Computed values

Si(001)-(2×1) with all other surface sites capped by H, reaction Ge2H6(g) → GeH3* + GeH3* (dissociative adsorption) at neighbouring atoms of two dimers in one row (bare Si and bare Si), 2.36 nm² cell by r2SCAN+rVV10 → shorter of the two new Ge-Si bond distances in the product 2.38 angstrom, d(Ge–Si) in the product (longer of the two new bonds) 2.38 angstrom
interstitial O2 in a-InGaZnO with In:Ga:Zn = 1:3:2, at a site beside a void where it rests at charge 0 as a triplet O2 molecule, with O bonded to no metal, and O bonded to no metal by HISS (remark: a learned potential made the glass; not checked against measurements, and a related check on crystals missed; one site in one model) → effective two-electron correlation energy (U_eff) -0.05 eV
amorphous HfO2 with 6.7 OH per nm², reaction [C5H7O2]* + HfCp2Cl2 → Cl* + [C5H7O2]Hf(C5H5)2Cl* (HfCp2Cl2 = dichlorobis(cyclopentadienyl)hafnium) at a full inhibitor layer of acetylacetone (enol) (bound by Hacac + OH* → C5H7O2* + H2O; 3.3 per nm²), less one molecule per cell,, 1.19 nm² cell, gas at 10 Pa by transition-state theory on rev-vdW-DF2//r2SCAN+rVV10 (remark: not checked against measurements; one patch of a glass that a learned potential made; with estimated vibrations) → Ea(from adsorbed state, 250 °C) in the Arrhenius rate law 1.16 eV, log10(k/s⁻¹) from the adsorbed state at 250 °C 2.2, log10 of the rate constant of the reverse reaction in s⁻¹ at 250 °C 8.2, log10 of the forward rate per site in s⁻¹ at 250 °C, ignoring the reverse reaction -6.8
hexagonal La2O3 (space group P-3m1), vacancy of O next to interstitial H, in its lowest form at each charge by hybrid DFT (HSE06) (remark: the supercell may bias an open shell's anisotropy; not checked against measurements) → gradient of formation energy against tensile biaxial strain, (001) plane, charge -3, p-type limit (EF at VBM) -182 meV/%, first derivative of the defect formation energy with respect to tensile strain, [100] uniaxial stress, q = -3, Fermi level pinned at the top of the valence band -31 meV/%